Simulation summary

At the LAK on r2SCAN geometries level, a Zn atom (bonded to 3 O; to 4 O without the defect; 2.83 Å from the defect) at interstitial H (charge -1; as a hydroxyl; nearest metals In at 2.5 Å, In at 2.5 Å, In at 2.7 Å, Zn at 2.8 Å and Zn at 2.8 Å) in amorphous InGaZnO4 quenched at 3 K/ps (remark: such values missed their lab check; a learned potential made the glass; it may ionize in a larger cell; metals trap two of the electrons, and in HSE06 such forms are almost never as stable as charge +1; includes a lasting rearrangement of the glass) shows a zinc-67 quadrupolar coupling C_Q of 25.4 MHz. At the RPBE//r2SCAN+rVV10 level, the reaction O-GaMe2* + NH2 → O-GaMe(CH2)* + NH3 (hydrogen abstraction by a radical; following O-H* + GaMe3 → O-GaMe2* + CH4; the grafted Ga is bonded to one O and one OH of the surface) on α-cristobalite SiO2(101) with 4.9 single silanols per nm² (1.63 nm² cell) (remark: not checked against measurements) shows an E(separated products) − E(separated reactants) of -0.32 eV, an E(adsorbed products before desorption) − E(separated reactants) of -0.69 eV and a ΔE for desorption of the volatile product of 0.37 eV. According to transition-state theory on ωB97M-V//r2SCAN+rVV10, tetrakis(ethylmethylamido)hafnium adsorbed on a full inhibitor layer of aniline (bound by aniline + OH* → C6H6N* + H2O; 4.2 per nm²) on a-HfO2 (6.7 OH/nm²) (supercell area of 1.19 nm²) (remark: not checked against measurements; crowded by its periodic images; one patch of a glass that a learned potential made; with estimated vibrations) has a log10(k_des/s⁻¹) for molecular desorption at 150 °C of 10.3 and a log10(k_des/s⁻¹) for molecular desorption at 250 °C of 12.3. At the r2SCAN molecular dynamics level, the recoil ejection of Cl from the surface of H-terminated Si(100)-(2×1) (initially one H per dimer atom) with 5.1 H atoms per nm² replaced by Cl (single trajectory, topmost Cl bonded to 1 surface Si atom and given 5.07 eV of kinetic energy along the outward normal, 1.18 nm² supercell, T = 0 K) shows a potential energy change ΔV at 10.16 fs along the trajectory of 0.94 eV, a potential energy change ΔV at 22.5 fs along the trajectory of 2.13 eV, a potential energy change ΔV at 37.9 fs along the trajectory of 3.16 eV, a potential energy change ΔV at 55.5 fs along the trajectory of 3.87 eV and a potential energy change ΔV at 81.9 fs along the trajectory of 4.20 eV.